DFT results

## (11-20) O3-TiNaS2 surface (space group R-3m), d_slab = 10.4 Å
HSE06 hybrid DFT results
theoretical VBM–CBM gap: 0.00 eV

## BaSr2Mn2Si4O14 (space group C2), neutral Si vacancy (site 2 of 2), 46-atom cell, from the pure elements
r²SCAN+rVV10 results
remark: doubtful: it includes the strain energy of another functional's geometry
formation enthalpy: 10.92 eV

## Sr3Cu2Ga7 (space group C2/m), Ni substituting for Cu, 1 in 6
r2SCAN meta-GGA results
ΔE_sub: -0.18 eV

## monoclinic Ag3Te2 (space group P2), In_Ag (10-fold site), 1 of 18 replaced
HSE06 hybrid DFT results
density of states within about 0.4 eV of the Fermi energy: 0.366 states/eV per atom

## (110) tetragonal AlAg4 surface (space group I4/m), d_slab = 9.0 Å
DFT-LDA results
work function Φ: 4.22 eV

## Ga2SeS, V_Ga^0 (next to 1 Ga, 2 S and 1 Se) in a sheet, cell size N_atoms = 32
DFT (PBEsol) results
remark: doubtful
work function Φ: 5.63 eV

## Pd8CdAu7Bi2 (space group Cm)
HSE06 hybrid DFT results
remark: doubtful: it includes the strain energy of another functional's geometry
formation energy referenced to the I4/mmm phases of Pd4Au4Bi and Pd4Cd4Bi: -16.44 meV per atom

## (10-10) hexagonal Al3Ga2RuSc3 surface (space group P-62m), d_slab = 11.4 Å
MACE-MPA-0 (machine-learned potential) results
surface energy: 1.35 J m⁻²